DFT results

* Si3H8* dissociation into SiH3SiH2SiH2* and H* on Si-terminated Mo3Si(110) with 14.8 preadsorbed F atoms per nm², simulation cell of 1.35 nm² in the surface plane: r²SCAN+rVV10//rev-vdW-DF2 (remark: the same calculation in rev-vdW-DF2 missed its lab check on clean surfaces' barriers; the surface itself rearranges; the layer rearranges into a lower form than its reference; the layer has a lower arrangement that the search missed; counts from the reactant's rearranged layer; the top may be too high, as its layer is in a higher form than the reactant's; may include a further rebuilding of the surface) E_a,rev (from separately adsorbed products) 0.98 eV
* SiH3CH3* → CH3* + SiH3* on tetragonal MoSi2(112) (Si-terminated) with 4.0 N(CH3)2/nm² preadsorbed, simulation cell of 1.24 nm² in the surface plane: optB88-vdW//rev-vdW-DF2 (remark: the same calculation in rev-vdW-DF2 missed its lab check on clean surfaces' barriers; an adsorbed state may be short-lived; the barrier may be too low, as DFT didn't follow the whole path) E_a,rev (from separately adsorbed products) 2.12 eV